First-principles data

r2SCAN+rVV10 predicts that the Nb-Co-Cu compound Nb2CoCu (space group I4/mmm, tetragonal) (-1.5% [110] uniaxial strain) has an electronic density of states near the Fermi level (within about 0.2 eV) of 0.818 states/eV per atom, a strain energy of 2.935 meV per atom and a uniaxial normal stress (compression negative) of -4.408 GPa.
DFT-r2SCAN gives the Nb-W-Co-Al compound NbWCoAl6 (space group P2, monoclinic) an electronic density of states near the Fermi level (within about 0.2 eV) of 0.468 states/eV per atom.
DFT-r2SCAN gives LuScMn4C4 (space group F222) (+1.2% biaxial strain in the (001) plane) an electronic density of states near the Fermi level (within about 0.2 eV) of 0.715 states/eV per atom, a strain energy of 3.850 meV per atom and an average in-plane normal stress (+ tensile, − compressive) of 4.664 GPa.
vdW-DF-cx gives hafnium rhodium carbide (Hf2Rh6C) (space group Fm-3m, cubic) an electronic density of states near the Fermi level (within about 0.2 eV) of 0.658 states/eV per atom.